First-principles data

Crystal & Case & Theory & Remark & Mean electron mass [electron masses] \\
\hline
h-boron nitride & [1-100] axis strained uniaxially by -0.8% & DFT (LDA) & - & 0.51 \\
novgorodovaite (CaCH₂O₃Cl) & +2% biaxial strain in (001), no Poisson relaxation & DFT (LDA) & doubtful & 2.61 \\